Calculated properties

CuPdMg4 (I422, No. 97) | r²SCAN+D3(BJ)-ATM+SOC | volume: 18.0 Å³/atom
wurtzite indium mononitride (P63mc, No. 186) | r2SCAN meta-GGA | lattice constant a: 3.551 Å | lattice constant c: 5.728 Å | density: 6.839 g/cm³ | mean distance to the nearest neighbour: 2.163 Å | shortest distance from N to its first shell of neighbours: 2.163 Å | longest distance from N to its first shell of neighbours: 2.173 Å [lab value: a = 3.54, c = 5.7 Å, density 6.81 g/cm³ (298 K)]
CuRbCs4O2Se (P4/mmm, No. 123) | mBEEF (remark: doubtful) | hole mass (harmonic mean over directions): 2.488 m_e
rock-salt zirconium(IV) carbide, under biaxial strain of +3% in the (110) plane, other dimensions fixed | HSE06 hybrid DFT | density of states within about 0.2 eV of the Fermi level: 0.106 states/eV per atom | energy relative to the unstrained cell: 40.45 meV/atom | mean in-plane stress, positive in tension: 15.67 GPa
CuHfGe (P-6m2, No. 187), in the HfCuSn lattice | HSE06 hybrid DFT | calculated band gap: 0.00 eV
TiCu4ZnAl2 (P4/mmm) | SG4 | volume: 13.1 Å³/atom
Ti2SiO (R3m, No. 160) | HSE12 | volume: 12.0 Å³/atom
Au4BP (P4/mmm, No. 123) | mBEEF | formation energy: 0.43 eV/atom
Ba2MgB2O6 (R-3m) | r2SCAN meta-GGA (remark: without LO-TO splitting) | highest zone-center phonon: 1216 cm-1
Nb2SnSrO8 (C2/m, No. 12) | GGA-PBEsol | shear modulus (Hill average): 26.16 GPa | Young's modulus (Hill average): 66.16 GPa | Poisson's ratio (Hill average): 0.265 | longitudinal speed of sound in a polycrystal: 4.304 km/s | transverse speed of sound in a polycrystal: 2.436 km/s
InMg9Si2 (P4/mmm, No. 123) | SevenNet-0 (machine-learned potential) | shear modulus (Hill average): 9.57 GPa | Young's modulus (Hill average): 26.60 GPa | elastic constant C11: 54.50 GPa | elastic constant C12: 33.24 GPa | elastic constant C13: 32.11 GPa | elastic constant C33: 56.34 GPa
spinel nickel orthogermanate | HSE12s | volume: 9.8 Å³/atom
Ga2Cu2ZrLu (P-6m2, No. 187) | HSE06 hybrid DFT | volume: 17.7 Å³/atom
Ni4CaSiP2 (P4/mmm, No. 123) | HSE06 hybrid DFT | lowest optical phonon at the zone centre (negative if imaginary): 125.2 cm⁻¹
MgK2H3F (Immm, No. 71), -1% (001) biaxial strain | GGA-PBEsol | static dielectric constant: 7.4
ordered K0.75Rb0.25F2 (Immm, No. 71) | PET-MAD-S 1.6 (machine-learned potential) | volume: 17.1 Å³/atom